Computed values

| Crystal | Space group | System | Method | Remark | Isotropic component of the aluminum-27 hyperfine interaction [MHz] | Axial part b of the aluminum-27 hyperfine interaction (A∥ = A_iso + 2b) [MHz] |
|---|---|---|---|---|---|---|
| wurtzite AlN | P63mc | K on Al's site, charge +1, spin 3/2, about C3v symmetry, nucleus: Al with 4 N at 1.88 to 1.90 Å, 3.25 Å from the atom with the most spin, mean of 3 alike | DD-PBE0 on HSE06 geometries | a state with opposed spins is lower; the ground state is unsure; the isotropic part lacks core polarization | 0.43 | 0.27 |
| theta-aluminum(III) oxide | - | (Va(O)–Mg(Al)) defect complex, charge 0, spin 1/2, on the O site with 3 Al at a mean 1.83 Å and the Al site with 6 O at a mean 1.93 Å, about C1 symmetry, nucleus: Al with 3 O at 1.74 to 1.78 Å, with the most spin | PBEsol on HSE06 geometries | this charge is never the stable one; the isotropic part lacks core polarization | 523 | 29.0 |